Simulation summary

DFT-LDA run on orthorhombic selenium (Se) in Pmma, +1.5% biaxial strain in the (010) plane, other dimensions held finished: computed energy band gap = 0.00 eV [experiment: unstrained Se (P3121): band gap 1.8 eV (0 K)]
DFT (PBE) run on Ag2PdO2 in Immm, at 2 GPa finished: lowest optical phonon frequency at Γ (imaginary shown as negative) = 30.13 cm^-1
DFT (PBE) run on AuCuPtSn in F-43m finished: average volume per atom = 16.9 Å³/atom
rSCAN run on Ga3PAs2 in Imm2 finished: computed minimum direct band gap = 1.441 eV